First-principles data

BaPt2Sb2 [P4/nmm, tetragonal] / DFT-r2SCAN / absorption of a small sphere in water (400 to 700 nm) 23 μm²/μm³ / absorption of a small sphere in water (700 to 1350 nm) 7.7 μm²/μm³
Ni5PtZn2 [Cmmm] / DFT-r2SCAN / log moment slope with log volume 1.05 / hydrostatic bulk modulus 196 GPa
calcium tetrafluoroborate (Ca(BF4)2) [C2/m, monoclinic] / DFT-r2SCAN / field gradient Vzz (Ca) 1.77 ×10²¹ V/m² / field gradient's asymmetry (Ca) 0.13 / quadrupole coupling size (Ca) 1.75 MHz / highest NQR line (Ca) 0.374 MHz / field gradient Vzz (B) -0.64 ×10²¹ V/m² / field gradient's asymmetry (B) 0.01
In2Zr2TiS6 [C2/m, monoclinic] / DFT-r2SCAN / formation energy -1.38 eV per atom
Fe2CoSnC [Cmmm] / DFT-r2SCAN / states at Fermi level with spin-orbit coupling 0.42 per eV per atom
Fr2NiBr5 [I4mm, tetragonal] / r²SCAN+U+rVV10 shifted to the HSE06 gap / calculated onset above band gap 0.18 eV / onset of direct absorption at 10 per μm 1.12 eV / direct absorption at 589 nm 1.8 per μm / efficiency of an ideal solar cell 0.5 μm thick by direct absorption 22.4 %
Pd4Pt2Sn [C2/m] / DFT-r2SCAN / plasma frequency 3.86 eV / rms Fermi velocity 3.84 ×10⁵ m/s / resistivity times mean free path 14.5 ×10⁻¹⁶ Ω m² / lowest plasma frequency 3.45 eV / highest plasma frequency 4.10 eV / resistivity times mean free path along best axis 12.4 ×10⁻¹⁶ Ω m²
HfCu8In3 [R3m, rhombohedral] / DFT-r2SCAN / unscreened plasma energy of free electrons 3.55 eV / lowest plasmon 13.23 eV / plasmonic quality −ε1/ε2 at 633 nm 0.59 / sunlight absorbed by an opaque piece 32 % / daylight through a 10 nm film 19 % / width of hyperbolic range 0.00 eV
NaSr2OsO6 [P2_1/c, monoclinic] / DFT-r2SCAN / quadrupole coupling size (Sr) 28.1 MHz / highest NQR line (Sr) 4.61 MHz
CrTiVSe4 [Cm] / DFT-r2SCAN / mean Bader basin volume (Cr) 10.8 Å³ / mean Bader basin volume (Ti) 10.3 Å³ / mean Bader basin volume (V) 11.5 Å³ / mean Bader basin volume (Se) 26.7 Å³
Sr2ZnSbO6 [P21/c] / DFT-r2SCAN / mean Bader basin volume (Sr) 15.9 Å³ / mean Bader basin volume (Zn) 8.0 Å³ / mean Bader basin volume (Sb) 8.6 Å³ / mean Bader basin volume (O) 13.1 Å³
Sr4InS5 [I4] / r²SCAN+rVV10 / reflectance (450 nm) 22 % / reflectance (550 nm) 21 % / reflectance (633 nm) 19 % / reflectance (650 nm) 19 %
NiAuZn2 [I4/mmm, tetragonal] / DFT-r2SCAN / formation energy -0.21 eV per atom
YTaIr2Sb2 [Pmn21] / DFT-r2SCAN / distance to the next valence band 0.16 eV
MnCuAu4 [P4/mmm, tetragonal] / DFT-r2SCAN / states at the Fermi level 0.30 per eV per atom
Ti2NbC [R-3m, rhombohedral] / DFT-r2SCAN / elastic constant (C11) 322 GPa / elastic constant (C12) 125 GPa / elastic constant (C13) 75.1 GPa / elastic constant (C33) 278 GPa / elastic constant (C44) 4.8 GPa / elastic constant (C14) 19.0 GPa
Sr3MgMn2O7 [Pmm2, orthorhombic] / r²SCAN+U (remark: metallic, and in good metals electrons carry most of the heat) / bulk over shear modulus 1.98 / longitudinal sound speed 6.40 km/s / transverse sound speed 3.52 km/s / mean sound speed 3.92 km/s / Debye temperature 495 K / minimum lattice thermal conductivity 1.3 W/(m K)
TlCuHfSeS2 [Cmcm, orthorhombic] / DFT-r2SCAN / electron mass (along a) 0.31 m_e / electron mass (along c) 1.5 m_e / electron mass (along b) 3.8 m_e
C18H15Cl6NO5 [P1, triclinic] / r²SCAN+rVV10 / calculated least direct gap 3.24 eV
La8Al2Ge [C2/m] / DFT-r2SCAN / plasma frequency 2.15 eV / rms Fermi velocity 2.61 ×10⁵ m/s / resistivity times mean free path 29.8 ×10⁻¹⁶ Ω m² / lowest plasma frequency 1.75 eV / highest plasma frequency 2.63 eV / resistivity times mean free path along best axis 21.6 ×10⁻¹⁶ Ω m²
Ba5SrAg2 [Immm] / DFT-r2SCAN / states at the Fermi level 0.88 per eV per atom
Ag6Si2O7 [P2/c] / DFT-r2SCAN / electron density of states mass 0.56 m_e / effective density of conduction states at 300 K 1e+19 per cm³ / distance to the next conduction band 1.34 eV / hole mass 4.7 m_e / hole density of states mass 6.3 m_e / effective density of valence states at 300 K 4e+20 per cm³
CaPd2PtB [P4mm, tetragonal] / DFT-r2SCAN / reflectance (450 nm) 56 % / reflectance (550 nm) 55 % / reflectance (633 nm) 52 % / reflectance (650 nm) 52 %
Be(NO3)2·4H2O [I-42d, tetragonal] / r²SCAN+rVV10 / electron effective mass 12.00 electron masses
C7H7FN2S [P2_1/c, monoclinic] / r²SCAN+rVV10 / electron effective mass 4.40 electron masses
YbPdPb [P-62m, hexagonal] / DFT-r2SCAN / wavelength (dip in reflectance) 400 nm / reflectance (dip in reflectance) 42 %
YbMo2Al4 [I4/mmm] / DFT-r2SCAN / colour CIELAB (L*) 75 / colour CIELAB (a*) -2 / colour CIELAB (b*) 5 / colour CIELAB (C*) 6
BaAuAl2Sn [I4mm] / DFT-r2SCAN / unscreened plasma energy of free electrons 4.00 eV / least unscreened plasma energy over polarisations 2.65 eV / lowest plasmon 12.03 eV / sunlight absorbed by an opaque piece 43 % / daylight through a 10 nm film 20 % / width of hyperbolic range 0.00 eV
Ni3Pd2 [R-3m, rhombohedral] / DFT-r2SCAN / formation energy 0.07 eV per atom
Ba2CdS2F2 [P-4m2] / DFT-r2SCAN / electron effective mass 0.42 electron masses
OsIBr3 [Cc, monoclinic] / r²SCAN+rVV10 / electron effective mass 4.20 electron masses
Y2Ni12Si7 [P-6, hexagonal] / DFT-r2SCAN / interband ε2 (0.5 eV) 94 / interband ε2 (0.75 eV) 65 / interband ε2 (1 eV) 45 / interband ε2 (1.25 eV) 27 / interband ε2 (1.5 eV) 22 / interband ε2 (2 eV) 15